First-principles data

When a Ga atom (bonded to 4 O at 1.84 to 1.86 Å) in amorphous In-Ga-Zn-O (In:Ga:Zn = 1:3:2) (defect-free, quenched sample 4) is calculated with r²SCAN (remark: such values missed their lab check; a learned potential made the glass), the nuclear quadrupole coupling constant C_Q of ⁷¹Ga is 7.1 MHz and the quadrupolar asymmetry parameter ηQ is 0.87.
When a Ga atom (bonded to 5 O at 1.87 to 2.03 Å) in InGaZnO4 (amorphous, quench rate = 270 K/ps) (defect-free, quenched sample 1) is calculated with r2SCAN with semicore states (remark: such values missed their lab check; a learned potential made the glass), the nuclear quadrupole coupling constant C_Q of ⁷¹Ga is 13.5 MHz.
When a Ga atom (bonded to 4 O; 3.89 Å from the defect) at interstitial H (charge -1; as H on metal; nearest metals Ga at 1.6 Å, Ga at 1.7 Å, Ga at 2.9 Å, Ga at 3.1 Å and Ga at 3.2 Å) in amorphous In-Ga-Zn oxide (In:Ga:Zn = 1:4:1) is calculated with LAK on r2SCAN geometries (remark: such values missed their lab check; a learned potential made the glass; usually not the lowest form at this charge), the nuclear quadrupole coupling constant C_Q of ⁷¹Ga is -17.4 MHz.
We ran LAK on r2SCAN geometries on a Ga atom (with a share of the trapped electrons; neighbours O at 1.90, 1.93 and 1.98 Å; nearest metal Ga at 2.40 Å; 2.52 Å from the defect) at interstitial H (charge -1; as a hydroxyl; nearest metals Zn at 2.5 Å, Ga at 2.5 Å, Ga at 2.6 Å, Ga at 2.8 Å and Ga at 3.2 Å) in amorphous In-Ga-Zn-O (In:Ga:Zn = 2:3:1) (remark: such values missed their lab check; a learned potential made the glass; metals trap two of the electrons, and in HSE06 such forms are almost never as stable as charge +1) and found that its nuclear quadrupole coupling constant C_Q of ⁷¹Ga is 39.2 MHz and its quadrupolar asymmetry parameter ηQ is 0.48.